PBEsol run on ZnRhHf2 (110) [P4/mmm], 4.6 Å slab finished: surface energy = 1.90 J/m²
PET-OMAD-S (machine-learned potential) run on LaSc5Zn4 [P4/mmm], (101) surface, 9.8 Å film finished: surface energy = 1.34 J/m²
LDA run on AlYCO (11-20) [R-3m], 5.2 Å slab (remark: doubtful: it includes the strain energy of another functional's geometry) finished: surface energy = 2.18 J/m²
PET-OMat-S (machine-learned potential) run on Al2GaAs2Sb (010) [Imm2], 6.2 Å slab finished: surface energy = 0.73 J/m²
PBEsol run on BaLaNiRuO6 [I-4], (100) surface, 11.1 Å film finished: surface energy = 1.06 J/m²
r2SCAN+SOC run on NbZr3N3 (001) [Cmcm], 11.5 Å slab (remark: doubtful: it includes the strain energy of another functional's geometry) finished: surface energy = 1.69 J/m²
MACE-MPA-0 (machine-learned potential) run on TaRuCo [P63/mmc], (10-10) surface, 10.9 Å film finished: surface energy = 2.78 J/m²
PET-OMat-S (machine-learned potential) run on Co2SrSb2 (100) [I4/mmm], 8.6 Å slab finished: surface energy = 0.69 J/m²
LDA run on BaSO4 (001) [Pnma], 10.7 Å slab (remark: doubtful: it includes the strain energy of another functional's geometry) finished: surface energy = 0.57 J/m²
HSE06 run on Pt3AgCu8 [C2/m], (001) surface, 6.4 Å film (remark: doubtful: it includes the strain energy of another functional's geometry) finished: surface energy = 1.45 J/m²
SG4 run on Sc4Te4Se (110) [C2/m], 3.8 Å slab (remark: doubtful: it includes the strain energy of another functional's geometry) finished: surface energy = 0.69 J/m²
PET-MAD-S 1.6 (machine-learned potential) run on ordered Cd0.4Hg0.4Zn0.2Se (100) [I-4m2], 8.5 Å slab finished: surface energy = 0.29 J/m²